Simulation summary

amorphous InGaZnO4 of low density (5.24 g/cm³), O atom (bonded to 2 In and 2 Zn; 3.54 Å from the defect) at interstitial H (charge -1; as a hydroxyl; nearest metals Zn at 2.4 Å, In at 2.7 Å, Zn at 2.8 Å, In at 2.9 Å and In at 2.9 Å)
functional: r2SCAN
remark: not checked against measurements; a learned potential made the glass; it may ionize in a larger cell; metals trap two of the electrons, and in HSE06 such forms are almost never as stable as charge +1; without the cell's charged background, about 0.2 eV higher per unit of positive charge; with the core hole its sign may differ
O 1s binding energy shift in the initial-state approximation, relative to the O mean in the pristine film: -0.18 eV
O 1s binding energy shift in the initial-state approximation, relative to the same atom without the defect: 0.03 eV